First-principles data

## BaBi2O6 (space group No. 162)
GGA-PBEsol results
calculated band gap: 1.49 eV
experiment: optical gap 1.93 eV (diffuse reflectance)